| Crystal | Case | Functional | Remark | Result |
|---|---|---|---|---|
| pristine NiAl (110) facet | Si atom (in H7NSi3; bonded to 2 H and N, and to Ni of the surface) of reacted trisilylamine (split into H7NSi3 (on Al and Ni) and 2 × H (on Ni)), at a coverage of 1.08/nm² | PBEsol ΔSCF on r2SCAN+rVV10 geometries | not checked against measurements; other products may be lower | core-level Si 2p3/2 binding-energy shift (relative to Si bonded to 3 H and N in gaseous SiH3(NSi2H6), after adding the adsorbate-free surface's work function) -2.00 eV |
| Cl–H bond cleavage in adsorbed HCl, leaving Cl* and H*, on TaSi$_2$(10-12) with Si termination | - | RPBE//rev-vdW-DF2 | - | activation barrier from the adsorbed reactant 0.18 eV; energy of the transition state relative to the gas-phase reactant 0.19 eV |
| clean Ru(0001) surface | reaction Ru(EtCp)2 → C14H17Ru* + H* (by C-H scission; Ru(EtCp)2 = bis(ethylcyclopentadienyl)ruthenium) at a full inhibitor layer of 1,2,4-triazole (bound by triazole → C2H3N3*; 3.8 per nm²), less one molecule per cell,, slab cell with a surface area of 1.57 nm² | rev-vdW-DF2//r2SCAN+rVV10 | not checked against measurements | transition-state energy (relative to the separated reactants) -0.23 eV; activation barrier (from the adsorbed state) 0.65 eV; shift of the transition-state energy by the inhibitor (inhibited less uninhibited surface, each at its best site) 1.60 eV; reaction energy (from the separated reactants to the adsorbed products) -0.96 eV |
| CH3CH2OH adsorbed on Cu(111) | - | rev-vdW-DF2 | this method missed its lab check on binding energies | harmonic free energy of adsorption at 10 Pa (200 °C) 0.68 eV; harmonic free energy of adsorption at 10 Pa (300 °C) 0.91 eV; harmonic free energy of adsorption at 10 Pa (400 °C) 1.14 eV |
| unimolecular decomposition of InCl(PH$_3$)(g) to In(PH$_3$)(g) and Cl(g) | - | CCSD(T)//ωB97X-D3(BJ) | not checked against measurements | bond dissociation energy at 0 K 4.48 eV |
| Mo$_2$N(001) slab (β phase, Mo/N termination) with CH$_3$O adsorbed | - | rev-vdW-DF2 | this method missed its lab check | formation energy (against CH4(g), H2O(g) and H2(g)) -0.05 eV |
| bare Pd(111) | Mo atom (in ClMoO2; bonded to 2 O and Cl, and to 2 Pd of the surface) of the adsorbed product of the step MoO2Cl2 → MoO2Cl* + Cl*, coverage 0.95 per nm² | RPBE ΔSCF on r2SCAN+rVV10 geometries | not checked against measurements; the product may have lower forms; less sure for a transition metal in a compound | core-level Mo 3d5/2 binding-energy shift (relative to Mo bonded to 2 O and 2 Cl in gaseous MoO2Cl2, after adding the adsorbate-free surface's work function) -4.45 eV |
| amorphous Si$_3$N$_4$ surface with 4.3 NH$_2$ nm⁻² and 4.3 NH nm⁻² | reaction NH2* + PhCOOH → C7H5O2* + NH3 (PhCOOH = benzoic acid), slab cell with a surface area of 1.16 nm² | ωB97M-V//r2SCAN+rVV10 | not checked against measurements; its edge-sharing tetrahedra may be unusually reactive; one patch of a glass that a learned potential made; the slab has a lower form | reaction energy (from the separated reactants to the adsorbed products) -1.04 eV; reaction energy (from the separated reactants to the separated products) -0.72 eV; desorption energy of the gaseous product 0.32 eV |
| wurtzite GaN with Ge on 6.25% of the cation sites and compensating vacancies on 2.08% of the cation sites | stress-free, one quasi-random Ga44Ge3N48 cell, lowest unconstrained path found for polarization reversal in 48 formula units | HSE06 on r2SCAN+rVV10 geometries | not checked against measurements | switching barrier 91.8 meV per formula unit |
| Mo-site Zr paired with a neighbouring Te vacancy in free-standing ML 2H-MoTe$_2$ | - | HSE06 hybrid DFT | not checked against measurements | formation energy when neutral (from hcp Zr, bcc Mo and solid Te) 1.23 eV |
| a Si dangling bond (backed by three N) near the interface of SiO2 on Si3N4 | 2.0 Å into the amorphous Si3N4 from interface 1, total charge 0, reaction: Si-H → bare Si + H on a nearby anion | HISS + transition-state theory with a kT/h prefactor | one path at one site in one model; not checked against measurements | log10 of the zero-point-corrected forward rate per second (at 125 °C) -32.3; log10 of the zero-point-corrected forward rate per second (at 400 °C) -13.6 |
| (110)-oriented silicon terminated with one hydrogen per topmost surface atom | reaction Si-H* + BCl3 → Si-Cl* + BHCl2, 1.25 nm² supercell, gas pressure 10 Pa | transition-state theory on r2SCAN+rVV10 | this method missed its lab check on sticking probabilities | Arrhenius activation energy of the reaction from the adsorbed state (250 °C) 1.02 eV; log10 of the prefactor of the reaction from the adsorbed state in s⁻¹ (250 °C) 11.5; log10 of the rate constant of the reaction from the adsorbed state in s⁻¹ (250 °C) 1.6; log10 of the reverse rate constant in s⁻¹ (250 °C) 0.2; log10 of the reaction probability per collision (250 °C) -12.0 |